Simulation summary

Within GGA-PBEsol, Be2Ge2P3Sb (space group C2, no. 5) is found to have an incompressibility of 79 GPa. Ba2Al3NiGe4 (barium aluminum nickel germanide) (space group C222, no. 21) was studied in r²SCAN (remark: doubtful: it relaxed to a cell whose proportions differ from the given one's by over 8%), where its average DOS within approximately ±0.4 eV of the Fermi level equals 0.432 states/eV per atom, its G_VRH equals 22.35 GPa, its Young's modulus E in the Hill approximation equals 58.80 GPa, its highest Γ-point phonon frequency of the simulation cell equals 331.1 cm⁻¹, its mixing energy relative to BaAl2Ge2 and BaNi2Ge2 in the I4/mmm structure equals 39.15 meV/atom and its Poisson's ratio from the Hill-averaged bulk and shear moduli equals 0.316. Within GGA-PBEsol, GaAl5P5As (space group Cm, no. 8) (under 3 GPa pressure) is found to have a V/N of 20.1 Å³ per atom. LiHg2TlSeS3 (space group Cm, no. 8) was studied in PET-MAD-S 1.6 (machine-learned potential), where its formation energy per atom equals -0.52 eV/atom. Within HSE, TiNi2P2 (titanium nickel phosphide) (space group P-3m1, no. 164) (remark: doubtful: the average over energy may be far from the value at the Fermi level itself, and can even change the other way) is found to have an average DOS within approximately ±0.2 eV of the Fermi level of 0.432 states/eV per atom. HfSeTe (space group P3m1, no. 156) (under uniaxial strain of +2.4% in the [11-20] direction) was studied in optB88-vdW, where its average DOS within approximately ±0.2 eV of the Fermi level equals 0.187 states/eV per atom. Ag2CdGeS4 (space group I-4, no. 82) (+2.25% biaxial strain parallel to (001), zero out-of-plane strain) was studied in GGA-PBEsol (remark: without LO-TO splitting), where its highest phonon wavenumber at q = 0 (without LO–TO splitting) equals 337 cm⁻¹. Rb2NaRhI4Br2 (space group C2/m, no. 12) (under 4 GPa pressure) was studied in AM05, where its calculated energy band gap equals 0.87 eV. Within LDA, GeBi4Te7 (space group P-3m1, no. 164) ((0001) in-plane biaxial strain of -3%) (remark: without LO-TO splitting) is found to have a highest phonon wavenumber at q = 0 (without LO–TO splitting) of 162 cm⁻¹. Within HSE, Ta3Nb5Pt2 (space group Amm2) (+1.2% shear strain between [010] and [100]) is found to have an average DOS within approximately ±0.2 eV of the Fermi level of 0.850 states/eV per atom, a strain energy per atom of 0.518 meV/atom and a shear stress τ of 0.643 GPa. Within PBEsol+DMFT, SrRuZn intermetallic (space group P-6m2, no. 187) is found to have a highest long-lived on-site d-electron moment in the paramagnetic (PM) phase of 0.348 Bohr magnetons, a maximum short-time (τ = 0) d-shell moment of 1.352 Bohr magnetons and a quasiparticle mass enhancement of 1.434. Within r²SCAN, anti-ThCr2Si2-type Gd2BiO2 (under uniaxial strain of +0.5% in the [001] direction) is found to have a net magnetic moment μ of 2.80 μ_B/atom. Within GGA-PBEsol, Be3ZnSeTe3 (space group Pm, no. 6) ((100) in-plane biaxial strain of -2%) is found to have a wavenumber of the lowest-lying optical phonon at the Brillouin zone centre (negative if imaginary) of 51.71 cm⁻¹. MgSiF6 (space group Fm-3m) was studied in HSE06+BSE, where its exciton binding energy (lowest direct state) equals 2.144 eV and its n_BSE(589 nm) equals 1.390. Within HISS, La4RuIrAg2 intermetallic (space group Pm, no. 6) is found to have an average DOS within approximately ±0.4 eV of the Fermi level of 0.538 states/eV per atom. W4RhAl5 (space group P4/m) was studied in SG4, where its V/N equals 14.7 Å³ per atom. MgZn7S8 (magnesium zinc sulfide) (space group P3m1, no. 156) was studied in LDA, where its V/N equals 19.4 Å³ per atom. Within HISS, ZrTi2CuGa2 intermetallic (space group I4/mmm, no. 139) is found to have a V/N of 16.1 Å³ per atom. Within GGA-PBEsol, BeCd3Se2Te2 (space group Cmm2, no. 35) (remark: without LO-TO splitting) is found to have a highest phonon wavenumber at q = 0 (without LO–TO splitting) of 425 cm⁻¹. Within PET-OMAD-S (machine-learned potential), AuInPd2 intermetallic (space group Pmm2, no. 25) is found to have a G_VRH of 35.02 GPa, a Young's modulus E in the Hill approximation of 97.45 GPa, a Poisson's ratio from the Hill-averaged bulk and shear moduli of 0.391, a longitudinal sound velocity vl (polycrystalline) of 3.845 km/s, a transverse sound velocity vt of the polycrystalline aggregate of 1.625 km/s and a θD from the mean sound velocity of 215.2 K. Ru2PtAl3 intermetallic (space group P2/m, no. 10) was studied in r2SCAN-L, where its calculated energy band gap equals 0.00 eV. Within PET-OMat-S (machine-learned potential), Cd8S3SeTe4 (space group P3m1, no. 156) is found to have an elastic modulus C44 of 11.65 GPa, a Poisson's ratio from the Hill-averaged bulk and shear moduli of 0.349, a longitudinal sound velocity vl (polycrystalline) of 3.363 km/s, a transverse sound velocity vt of the polycrystalline aggregate of 1.618 km/s and a θD from the mean sound velocity of 171.4 K. BaTa2O6 (space group P4/mmm) was studied in GGA-PBEsol, where its wavenumber of the lowest-lying optical phonon at the Brillouin zone centre (negative if imaginary) equals 67.60 cm⁻¹. BiSb3 (bismuth antimonide) (space group R-3m, no. 166) was studied in HSE, where its calculated energy band gap equals 0.00 eV.